{"compound": "As1 P1 Rb4 Zn1", "space_group": "R3m", "system": "cell parameters taken from K4ZnPAs", "method": "HSE06@PBE", "calculated smallest direct gap [eV]": 1.782}